Computed values

FePd2Cu in P4/mmm, (110) surface, 5.8 Å film by optPBE-vdW => theoretical energy band gap 0.0 eV
Li₂Mg₂BiAs in P-4m2, tetragonal by r²SCAN => formation energy per atom -0.7 eV atom⁻¹
SrRuIrGa2 in I-4m2, neutral Ir-on-Ga antisite, 25-atom cell by PBEsol (remark: doubtful: the average over energy may be far from the value at the Fermi level itself, and can even change the other way) => density of states within about 0.4 eV of the Fermi energy 0.733 states/eV per atom
LaC₈ in P6/mmm, hexagonal by PET-OMAD-S (machine-learned potential) => average volume per atom 11 Å3/atom
CsTiO6I in P312, neutral Cs interstitial, 27-atom cell by HSE06 => theoretical largest energy gap near the Fermi level 3.191 eV, theoretical occupied-unoccupied gap 0.000 eV
CaLa₂Ir in R-3m, rhombohedral by HSE06 => density of states within about 0.2 eV of the Fermi energy 0.834 states/eV per atom, average band velocity magnitude at EF 3.881 10⁵ m/s
(010) Y₆RhZn₅ surface in Cmmm, orthorhombic, film 14.8 angstroms in thickness by r²SCAN => density of states within about 0.2 eV of the Fermi energy 0.686 states/eV per atom
Hf₂ZrNi₄Si₄ in C2/m, monoclinic, neutral missing Si atom (6-fold site), supercell size: 33 atoms, reference: pure elements by SevenNet-0 (machine-learned potential) (remark: doubtful: a label or description may not fit the structure that was computed) => E_form 2.6 eV
SnGe3Si2N8 in R-3m, Ga substituting for Si, 1 in 4 by MACE-MPA-0 (machine-learned potential) => substitution energy 0.9 eV
Hf₄CoBi₂ in C2/c, monoclinic, Ru substitutional on Co, site fraction 1/4 by SG4 => density of states within about 0.4 eV of the Fermi energy 0.773 states/eV per atom
(100) HfWO₄ surface in P4/nmm, tetragonal, film 5.3 angstroms in thickness by vdW-DF-cx (remark: doubtful: the cells may differ in a second way, such as a distortion that only some of them made, so their differences needn't come from the stated change) => density of states within about 0.2 eV of the Fermi energy 0.582 states/eV per atom
CaInVF₆ in P312, trigonal, neutral native Ca interstitial, simulation box of 27 atoms by r²SCANh => theoretical occupied-unoccupied gap 0.175 eV, net spin magnetic moment per cell 8 Bohr magnetons, largest single-site spin moment (m_max) 2.332 Bohr magnetons
AlFeNi₂C in P4/mmm, tetragonal by r²SCAN => density of states within about 0.4 eV of the Fermi energy 0.459 states/eV per atom, spin polarization near the Fermi level 13.11 %, largest single-site spin moment (m_max) 1.986 Bohr magnetons
epsilon-Fe₅Al₈, Ni substitutional on Fe (12-fold site), site fraction 1/10 by HSE06 => density of states within about 0.4 eV of the Fermi energy 0.319 states/eV per atom, spin polarization near the Fermi level -18.34 %, net spin magnetic moment per cell 18.33 Bohr magnetons, largest single-site spin moment (m_max) 2.736 Bohr magnetons
HfPdSb in Pnma, (010) surface, 10.9 Å film by HSE06 => density of states within about 0.2 eV of the Fermi energy 0.408 states/eV per atom
(110) B₂NP surface in Pmc2₁, orthorhombic, film 12.5 angstroms in thickness by SCAN => E_vac − E_CBM 4.1 eV